Formula; Space group; System; Theory; Remark; Result; measured
orthorhombic AgBa; No. 62; -; r2SCAN+rVV10; -; "plasma energy along the a direction 2.30 eV; ωp,b 2.79 eV; plasma frequency ωp along c 2.46 eV; highest Drude plasma frequency along any direction 2.79 eV"; -
triclinic V2CuO6; No. 2; start: r²SCAN; DFT (r2SCAN); -; band gap of the r2SCAN starting point for G0W0 1.35 eV; -
Pt5GaP; P4/mmm; -; r2SCAN; -; "current spin polarization (I_maj − I_min)/(I_maj + I_min) 0.00 %; minimum plasma energy ħω_p over all directions 2.79 eV; highest Drude plasma frequency along any direction 3.26 eV; ρλ product 37.7 10⁻¹⁶ Ω m²; product of bulk resistivity and mean free path along the most favourable axis 31.5 10⁻¹⁶ Ω m²; (ρλ)_max (worst axis) 41.7 10⁻¹⁶ Ω m²"; -
rhombohedral ordered MgTe0.5Se0.5; No. 160; -; HSE06+D3; -; calculated VBM–CBM gap 2.8 eV; -
monoclinic IrCs4O4; No. 12; temperature: 300, mass of: Ir, mass: 40.0; Boltzmann equation in the hybrid HSE06, with Ir's mass set to 40; without scattering by spins; "BTE-calculated LTC along the b axis at 300 K using the HSE06 hybrid functional with one element assigned a different mass 0.85 W/(m·K); lattice thermal conductivity along the c axis at 300 K (BTE, HSE06) with the atomic mass of one element altered 0.62 W/(m·K)"; -
rhombohedral SnBi2Se4; No. 160; -; r2SCAN+rVV10; -; cell volume per atom 29 A^3/atom; -
CuMgInTe3; Cm; -; r2SCAN; -; bulk modulus B0 44 GPa; -
hexagonal ZnGdGe; No. 194; -; r2SCAN; -; "crystal density 7.93 g cm⁻³; energy above the convex hull of competing phases -69 meV/atom; cohesive energy (E_coh) 3.86 eV atom⁻¹; DOS(EF) 0.16 per eV per atom"; -
cubic CuNi3N; No. 221; -; r2SCAN; -; ΔEf 0.0 eV atom⁻¹; -
orthorhombic ordered Mg0.2Zn0.8O; No. 36; temperature: 300; HSE06; -; κL,c (300 K, BTE, HSE06) 32.35 W/(m·K); -
CuZn2AlS4; I-4; -; r2SCAN+rVV10; -; calculated EP at the smallest direct gap 3.02 eV; -
monoclinic SrTeO3; No. 14; -; HSE06; -; "calculated Eg^dir 5.22 eV; bandgap calculated with spin–orbit coupling (SOC) 5.07 eV; crystal density 5.02 g cm⁻³; energy above the convex hull of competing phases -16 meV/atom"; SrTeO3 (phase not stated): density 4.82 g/cm³